Simulation summary

SevenNet-l3i5 (machine-learned potential) predicts that an As-for-P substitution (next to 3 Ta and 3 W) in MoP3TaW (P3m1, No. 156) (sublattice concentration 1/12) has a substitutional energy of 1.17 eV.

vdW-DF-cx gives a Zn-for-Pt substitution in Ir3Pt (Cmmm, No. 65) (sublattice concentration 1/8) (remark: doubtful: it includes the strain energy of another functional's geometry) a substitutional energy of -0.73 eV.